Calculations on O vacancy decorated with 2 F atoms near the amorphous Al2O3/amorphous InGaZnO4 interface (2.5 Å into the amorphous InGaZnO4 from interface 2) with r2SCAN meta-GGA (remark: one site in one model; includes a wider rearrangement of the stack; not checked against measurements) yield an E_bind (>0 if bound) with respect to 2 separate F_i at 6.3 Å inside a-InGaZnO4, E_F at the a-InGaZnO4 conduction-band minimum of 2.00 eV.